First-principles data

## monoclinic HfO₂, Nb-Al pair (Nb_Hf–Al_Hf), charge -1, spin 1/2, about C1 symmetry, nucleus: O with 1 Al at 2.10 Å, 2 Hf at 2.15 to 2.35 Å and 1 Nb at 2.24 Å, 2.24 Å from the atom with the most spin
PBEsol on HSE06 geometries results
isotropic ¹⁷O hyperfine coupling a: 0.39 MHz
axial ¹⁷O hyperfine coupling b (A∥ = a + 2b): -3.15 MHz
net spin on the atom (in its Voronoi cell): 0.025 electrons